Calculated properties

a freestanding (001)-oriented antipolar Pbca ZrO$_2$ thin film with a thickness of 6 cation layers (indexed on a 10.1 × 5.3 × 5.1 Å cell, bare, doped with 1 Ge for Zr per 53 Å² cell, dopants in the second cation layer) was studied in one-shot HSE06 on r²SCAN+rVV10 orbitals and geometries (remark: not checked against measurements), where its solution energy (taking up rutile GeO2 and giving off monoclinic ZrO2) equals 0.220 eV per Ge. Within r2SCAN, Ru (space group No. 225) (under a constant hydrostatic pressure of 4 GPa, in tension along [111], other stresses relaxed, stress and strain counted from the hydrostatic state) is found to have a stiffness of the softest long-wavelength acoustic wave (at 2.5% tensile strain) of 118.1 GPa. Within r2SCAN, Ge3 N4 (space group No. 176) (β-Si3N4-type structure, in tension along [10-10], other stresses relaxed) is found to have a transverse strain (along [0001], at 15% tensile strain) of -1.0 %, a transverse strain (along [0001], at 17.5% tensile strain) of -1.0 %, a transverse strain (along [0001], at 20% tensile strain) of -1.0 % and a transverse strain (along [0001], at 22.5% tensile strain) of -1.1 %. ZnSe (F-43m) with As on 3.12% of the Se sites (6.9×10²⁰ cm⁻³) (periodic array of neutral dopants, at the undoped r2SCAN lattice, no spin-orbit coupling) was studied in TASK on r²SCAN geometries (remark: the same calculation in HSE06 missed its lab check), where its theoretical change in the band gap (undoped host with as many holes in jellium) equals 0.019 eV, its rise of the absorption edge (undoped host with as many holes in jellium) equals 0.291 eV, its optical effective mass (undoped host with as many holes in jellium) equals 0.697 m_e and its unscreened plasma energy (undoped host with as many holes in jellium) equals 1.17 eV.